La5Bi4As in Immm
functional: r2SCAN
formation energy: -1.41 eV/atom

tetragonal Nb5V2 in I4/mmm, No. 139
functional: PET-OMat-S (machine-learned potential)
volume: 17.0 Å³/atom

MgTiN2 in P3m1
functional: HSE06
remark: doubtful
hole mass (harmonic mean over directions): 0.502 m_e

rhombohedral MgZn6Te7 in R3m, No. 160
functional: r2SCAN
lattice constant a: 4.352 Å
lattice constant c: 74.89 Å
density: 5.311 g/cm³
mean distance to the nearest neighbour: 2.654 Å

hexagonal NbS in P-6m2, No. 187, +2% equibiaxial strain in (10-10), other strain components zero
functional: HSEsol
computed band gap: 0.00 eV

monoclinic Cd3SbBr3 in Pm, No. 6
functional: HSE06
volume: 38.7 Å³/atom

monoclinic C2H4N2NiSe4 in P21/c, No. 14
functional: N12
remark: doubtful
hole mass (harmonic mean over directions): 3.768 m_e

rhombohedral Eu3SnZnTe5 in R3m, No. 160, at p = 1 GPa
functional: PBEsol
change in volume: -2.225 %